hexagonal Au2InBi2 intermetallic (P63/mmc), external pressure of 6 GPa
functional: MS-B86bl
V/N: 24.2 Å^3/atom